First-principles data

Within r²SCAN+rVV10, the band of the Si-O stretch of OH bonded to Si (mixed with the bend of OH bonded to Si; motion of the slab's own bonds; the higher in wavenumber of 2 such; one mode per cell) at the reacting site before the step O-SiMe3* + SiH2Cl2 → O-SiH2Cl* + SiMe3Cl (earlier: SiMe3(NMe2) binds at O-H and loses NMe2 as HNMe2) on alpha-cristobalite SiO$_{2}$ (101) surface carrying 4.9 × 10¹⁴ single silanols/cm² (in-plane cell area of 1.6 nm²) (remark: such values missed their lab check in r2SCAN+rVV10) is found to have a harmonic wavenumber of 952 1/cm.